Calculated properties

compound	system	functional	remark	isotropic part of the ¹¹⁵In hyperfine interaction [MHz]	axial component of the ¹¹⁵In hyperfine tensor, (A∥ − a$_{iso}$)/2 [MHz]
bixbyite indium oxide	$\mathrm{Al_{In}}$-$\mathrm{Al_{In}}$ pair, charge +1, spin 1/2, on the In site with 6 O at a mean 2.18 Å and the In site with 6 O at a mean 2.19 Å, about C1 symmetry, nucleus: In with 6 O at 2.13 to 2.25 Å, 3.88 Å from the atom with the most spin	DFT-HSE06	the isotropic part lacks core polarization	-50.5	1.78